With GGA-PBE, we obtain for the (11-20) surface of HgCd [R-3m] (7.1 Å film) a N(E) within ~0.2 eV of EF of 0.308 states/eV per atom. Calculations on the (111) surface of Cu [Fm-3m] (16.8 Å film) with GGA-PBE yield a N(E) within ~0.2 eV of EF of 0.319 states/eV per atom.